With r²SCAN, we obtain for HfZrTiNi3PdAs4 [Pm] an EFG V_zz (Hf) of 12.6 ×10²¹ V/m², a η of the EFG at Hf of 0.87, a Hf NQCC (absolute value) of 1024 MHz, a Hf NQR frequency ν_NQR (highest line) of 202 MHz, an EFG V_zz (Zr) of -3.81 ×10²¹ V/m² and a η of the EFG at Zr of 0.35.

Calculations on NaPbIn2Br6 [R3] with r2SCAN+rVV10 yield a m_e* in the ab plane of 2.1 m_e and an electron effective mass m_e* along the c direction of 28 m_e.

With r2SCAN+rVV10 shifted to the HSE06 gap, we obtain for C10H17NO [P-1] a long-wavelength refractive index of 1.71, an electronic part of the relative permittivity (ε_el) of 2.91, a real refractive index (589 nm) of 1.75, a double refraction at long wavelengths of 0.334, an optical birefringence at 589 nm of 0.407 and an Abbe no. of 22.

With r²SCAN, we obtain for NdRe2 [P63/mmc] a 450 nm reflectance of 58 %, a 550 nm reflectance of 62 %, a 633 nm reflectance of 63 % and a 650 nm reflectance of 63 %.

With r²SCAN, we obtain for LaAg2In3 [Immm] a ΔE_f of -0.34 eV per atom.

Calculations on Ce3PuO4Cl4 [P4mm] with r2SCAN+U yield a Ce spin moment magnitude (with SOC) of 0.93 μB, a Pu spin moment magnitude (with SOC) of 4.23 μB and a net spin magnetic moment including spin–orbit interaction of 7.82 μB per formula unit.

With r²SCAN, we obtain for Ni2HfSi [P63/mmc] a ratio of absorption cross-section to particle volume for a small sphere suspended in water at wavelengths of 400 to 700 nm of 13 μm²/μm³ and a ratio of absorption cross-section to particle volume for a small sphere suspended in water at wavelengths of 700 to 1350 nm of 5.7 μm²/μm³.

With r2SCAN shifted to the HSE06 gap + SOC, we obtain for Ca4BiSbO [I4mm] a calculated absorption edge offset above E_g of 0.30 eV, an optical absorption edge at 10 μm⁻¹ (direct transitions only) of 2.15 eV, an α_dir(589 nm) of 9.3 per μm and a maximum theoretical PV efficiency for a 0.5-micrometer-thick absorber (direct absorption only) of 23.0 %.

With r²SCAN, we obtain for Zr3PdCu2Al3 [P-62m] an Im ε_inter at ħω = 3 eV of 12 and an Im ε_inter at ħω = 5 eV of 9.2.

Calculations on UCo4B [P6/mmm] with r²SCAN yield an EFG V_zz (B) of -0.48 ×10²¹ V/m², a η of the EFG at B of 0.00, a B NQCC (absolute value) of 0.473 MHz and a B NQR frequency ν_NQR (highest line) of 0.237 MHz.

Calculations on TaCoAu [Cmcm] with r²SCAN yield a magnetic moment per atom of 0.00 Bohr magnetons per atom.

Calculations on Y2TaNi9 [P4/mmm] with r²SCAN yield an Y 4d partial density of states at the Fermi level per eV per Y atom of 0.092, a Ta 5d partial density of states at the Fermi level per eV per Ta atom of 0.16 and a Ni 3d partial density of states at the Fermi level per eV per Ni atom of 0.21.